Computed values

Crystal; System; Method; Remark; Result
Ge at the hcp Ru (213̄1) twin grain boundary; 0.93 nm² per solute atom; r²SCAN; "not checked against measurements; the host has moments that may be an artifact"; solute energy at the fracture surface, left in place after cleavage, relative to substitutional solution in bulk Ru (negative = segregates) -2.38 eV
reaction Mo((CH3)3CN)2(N(CH3)2)2(g) + 8 O3(g) → Mo(s) + 12 CO2(g) + 15 H2(g) + 2 N2(g); -; rev-vdW-DF2; this method missed its lab check, putting depositions too far uphill; "reaction energy without zero-point or thermal corrections -52.06 eV; ΔrG at 200 °C, pi = 1 bar for every gas -66.69 eV; ΔrG at 300 °C, pi = 1 bar for every gas -69.18 eV; ΔrG at 400 °C, pi = 1 bar for every gas -71.70 eV"